DFT results

compound & symmetry & case & functional & result \\
\hline
Al$_{5}$NiMn$_{4}$ & P4/mmm, tetragonal & - & v2-sregTM & density of states within about 0.2 eV of the Fermi energy 0.486 states/eV per atom; spin polarization near the Fermi level -27.59 %; maximum site-projected spin moment 2.472 Bohr magnetons \\
Co$_{5}$Ti$_{3}$ & Cmmm, orthorhombic & +1% uniaxial strain along [001] & LDA & density of states within about 0.2 eV of the Fermi energy 0.740 states/eV per atom; maximum site-projected spin moment 0.000 Bohr magnetons \\
GaZr$_{5}$HfSb$_{2}$ & Amm2, orthorhombic & - & HSE06 & density of states within about 0.2 eV of the Fermi energy 0.270 states/eV per atom \\
Ga$_{3}$Ir$_{2}$Mg$_{2}$ & C2/m, monoclinic & -2.4% biaxial strain in the (001) plane & r²SCAN & density of states within about 0.2 eV of the Fermi energy 0.324 states/eV per atom; mean biaxial stress (tension positive) -3.686 GPa \\
Ni$_{4}$MnCo & Pm, monoclinic & on the lattice of CoPtNi4 & HSE06 & density of states within about 0.2 eV of the Fermi energy 0.245 states/eV per atom; spin polarization near the Fermi level -14.40 %; maximum site-projected spin moment 3.887 Bohr magnetons \\
CoCdOS & P4/nmm, tetragonal & - & PBEsol+SOC & density of states within about 0.2 eV of the Fermi energy 0.865 states/eV per atom; maximum site-projected spin moment 1.900 Bohr magnetons; largest orbital moment magnitude on any atom 0.102 Bohr magnetons \\
B$_{4}$P$_{2}$NSb & P3m1, trigonal & - & r²SCAN & density of states within about 0.2 eV of the Fermi energy 0.146 states/eV per atom \\
Mn$_{2}$Ge & P6$_{3}$/mmc, hexagonal & -3% uniaxial strain along [0001], other dimensions held & PBEsol & density of states within about 0.2 eV of the Fermi energy 1.005 states/eV per atom; spin polarization near the Fermi level -12.49 %; maximum site-projected spin moment 1.895 Bohr magnetons; E$_{strain}$ 12.77 meV atom⁻¹; longitudinal stress in uniaxial tension (+) or compression (−) -10.56 GPa \\
PtIrPd$_{6}$ & P4/mmm, tetragonal & - & r²SCAN & density of states within about 0.2 eV of the Fermi energy 1.607 states/eV per atom \\
C$_{2}$CuN$_{2}$Se$_{2}$ & C2/m, monoclinic & - & LDA & density of states within about 0.2 eV of the Fermi energy 0.345 states/eV per atom; maximum site-projected spin moment 0.000 Bohr magnetons \\
MnBO3 & R-3c & - & PBEsol+SOC & density of states within about 0.2 eV of the Fermi energy 0.258 states/eV per atom; maximum site-projected spin moment 3.727 Bohr magnetons; largest orbital moment magnitude on any atom 0.015 Bohr magnetons \\
hcp Cu & - & - & HSE06 & density of states within about 0.2 eV of the Fermi energy 0.245 states/eV per atom; mean carrier speed at the Fermi energy 13.39 10⁵ m/s; energy relative to fcc 10.89 meV atom⁻¹ \\